Compound; System; Method; Remark; C–C distance at the transition state (breaking bond) [angstrom]; TS imaginary mode frequency with a frozen slab (absolute value) [cm-1]; q_Bader(ads) at the TS [e]; Zero-point vibrational energy correction to the forward reaction barrier [eV]
rearrangement of a ring-shaped C5 cluster adsorbed on Ir(111) into adsorbed CCCCC; ring-C5: a ring of bare carbon atoms; rev-vdW-DF2; -; 2.06; 305; -1.03; -0.04
*CHCC → *CH + *C2 on the Al-terminated (100) facet of RuAl; -; rev-vdW-DF2; -; 2.02; 411; -3.25; -0.10
splitting of CCCO* into co-products C2* and CO* on the (211) face of rhodium; -; rev-vdW-DF2; -; 1.87; 474; -0.67; -0.05
loss of a C atom from CCCHCHCC* to the Mo(110) surface, leaving CCHCHCC* + C*; -; rev-vdW-DF2; -; 2.17; 313; -2.87; -0.06
splitting of CCHC(O)CHCCHC* into co-products CCHCCHCO* and CHC* on the (0001) face of ruthenium; -; rev-vdW-DF2; -; 2.10; 341; -1.80; -0.10
CHCHCHCHCH* → CHCHCH* + C2H2* on Si-terminated RhSi(011) (MnP-type, b < a < c); -; rev-vdW-DF2; -; 2.14; 349; -2.15; -0.10
the reaction C2H5* → CH3* + CH2* on W(110); -; rev-vdW-DF2; -; 2.11; 620; -0.77; -0.12
reaction C6H6* → CHCHCHCHCHCH* on Ni(111); -; rev-vdW-DF2; -; 2.09; 363; -0.62; -0.10
breakdown of CCCHCC already adsorbed on Al-terminated θ-CuAl2(001) into co-products CHCC* and C2*; -; rev-vdW-DF2; -; 2.37; 144; -4.05; -0.05
*CH2CH → *CH2 + *CH on the Al-terminated (110) facet of Al3Ta; -; rev-vdW-DF2; -; 2.06; 479; -2.61; -0.12
CH2CH(ads) → CH2(ads) + CH(ads) on Si-terminated t-MoSi2(112); -; rev-vdW-DF2; the surface itself rearranges; 1.87; 358; -1.93; -0.06
reaction C2* → 2 C* on Sc/Si-terminated ScSi(010) (axes c < a < b); -; rev-vdW-DF2; -; 2.31; 200; -3.09; -0.06